Calculated properties

DFT-r2SCAN gives La3Mg2Au3In (Amm2) a formation energy of -0.78 eV per atom.